trigonal NaAgPuCl₆ in P3̄1c was studied in r2SCAN+U, where its energy above hull equals 7 meV/atom and its density equals 4.06 g/cm³.